Simulation summary

NbHfO₄ (space group P-4m2, #115), [110] axis strained uniaxially by -3.6% | SevenNet-l3i5 (machine-learned potential) | volume 11 Å³ per atom
W₃S₄Se₂, ultrathin sheet, uniaxial Δa/a0 = +1.5%, with a the shortest lattice vector | Stillinger-Weber (force field) | energy relative to the unstrained cell 2.466 meV/atom | uniaxial stress, positive in tension 1.778 N/m
ScTaSbP (space group P-6m2), +2.4% uniaxial strain along [0001], other dimensions held | DFT-PBEsol | mean distance to the nearest neighbour 2.625 Å | shortest distance from Sc to its first shell of neighbours 2.599 Å | longest distance from Sc to its first shell of neighbours 2.603 Å
MoAsBr (space group R3m, #160), under 2 GPa pressure | PBEsol0 | calculated smallest direct gap 2.069 eV
Cu₅Pt (space group Cmmm, #65), [001] axis strained uniaxially by -1% | DFT-r2SCAN | lattice constant a 3.704 Å | lattice constant b 10.85 Å | lattice constant c 3.638 Å | density 11.65 g/cm³ | mean distance to the nearest neighbour 2.537 Å | shortest distance from Pt to its first shell of neighbours 2.593 Å
NiCo₂Fe₃ (space group P2/m, #10), biaxially strained by +1% in the (100) plane | MACE-MPA-0 (machine-learned potential) | energy relative to the unstrained cell 2.637 meV/atom | mean in-plane stress, positive in tension 3.539 GPa
Fe₂BiTiO₆ (space group R3, #146), biaxially strained by +1% in the (0001) plane | DFT-PBEsol | lattice constant a 5.322 Å | lattice constant c 13.88 Å | density 6.796 g/cm³ | mean distance to the nearest neighbour 1.992 Å | shortest distance from Bi to its first shell of neighbours 2.285 Å | longest distance from Bi to its first shell of neighbours 2.455 Å
AlGaIn₂S₆ (space group R3, #146), R3-type order, 75% pairs of dissimilar atoms | HSE06+D3(BJ)-ATM | calculated band gap 2.0 eV
CuLi₂Sb (space group F-43m, #216), +2% biaxial strain parallel to (001), zero out-of-plane strain | revPBE | lowest optical phonon at the zone centre (negative if imaginary) 99.94 cm⁻¹
Sn₃HfSe₈ (space group P-4m2, #115), under 8 GPa pressure | PBE+D3(BJ) | change in volume -11.59 %
Sr2FeNbO6 (space group P4/mmm), on the lattice of Sr2AlNbO6 | DFT-PBE | density of states within about 0.2 eV of the Fermi level 0.286 states/eV per atom | spin polarisation near the Fermi level -43.04 % | largest spin moment on one atom 2.593 μB
PtNbSi (space group F-43m, #216) | DFT-PBE | density of states within about 0.2 eV of the Fermi level 1.319 states/eV per atom | mean Fermi velocity 2.304 10⁵ m/s | shear modulus (Hill average) 28.21 GPa | Young's modulus (Hill average) 80.36 GPa | elastic constant C11 204.6 GPa | elastic constant C12 163.7 GPa
MoReTe4 (space group P-6m2) | rVV10 (remark: doubtful: the k-mesh, or the interpolation on it, may be too coarse) | density of states at the Fermi level 0.654 states/eV per atom | spin polarisation near the Fermi level 31.52 %
SnSrO₂ (space group P4mm, #99) | DFT (LDA) (remark: doubtful: it relaxed to a cell whose proportions differ from the given one's by over 8%) | volume 16 Å³ per atom
Mn₂ScSb₂ (space group P-3m1, #164), biaxially strained by -1.2% in the (0001) plane | DFT-PBEsol | volume 21 Å³ per atom
Co₃Ir (space group Cmc2₁, #36), biaxially strained by -0.8% in the (001) plane | DFT-PBE | longest distance from Co to its first shell of neighbours 2.608 Å | strain normal to the (001) plane 0.558 %
CuAgCo₂ (space group P2/m, #10) | DFT-PBEsol | lattice constant a 4.387 Å | lattice constant b 2.591 Å | lattice constant c 4.555 Å | density 9.756 g/cm³ | mean distance to the nearest neighbour 2.547 Å | β of the conventional cell 108.0 °
WPF (space group P-6m2, #187), under 2 GPa pressure | PBE+D3(BJ) | lattice constant a 2.800 Å | lattice constant c 12.59 Å | density 9.080 g/cm³ | mean distance to the nearest neighbour 2.409 Å | shortest distance from P to its first shell of neighbours 2.518 Å | longest distance from P to its first shell of neighbours 2.800 Å
Nb₄BPTe₂ (space group P-3m1, #164), biaxially strained by +0.75% in the (0001) plane | PET-OMat-S (machine-learned potential) | energy relative to the unstrained cell 1.439 meV/atom | mean in-plane stress, positive in tension 1.716 GPa
HfSSe, ultrathin sheet | DFT (LDA) | mean distance to the nearest neighbour 2.551 Å | height between the outermost atoms 2.997 Å | lattice constant a 3.619 Å | mean distance from the Hf site to its 6 nearest neighbours 2.573 Å
Si₆C₅Ge (space group P3m1, #156) | rev-vdW-DF2 | formation energy -0.1 eV per atom
ordered Hf₀.₈Zr₀.₂C (space group R-3m, #166), biaxially strained by -1.5% in the (0001) plane | PET-OMAD-S (machine-learned potential) | volume 12 Å³ per atom
AsCuS₂ (space group P3m1, #156) | SCAN (remark: doubtful) | mean electron effective mass 0.16 electron masses
InTlAlAs3 (space group Cm) | PET-OMat-S (machine-learned potential) | formation energy -0.2 eV per atom